Within r²SCAN, Clᵢ migration in RuO₂ (space group P4₂/mnm, no. 136) (stable configuration: substitutional Cl on the O sublattice plus the ejected O atom) (remark: not checked against measurements; run without spin, though r2SCAN would give the crystal moments; an unconverged hop may be higher; reaching this path from the most stable site may cost more) is found to have a migration barrier for diffusion along [001] (without zero-point energy) of 0.99 eV and a migration barrier for diffusion along [001] (with zero-point energy) of 0.97 eV.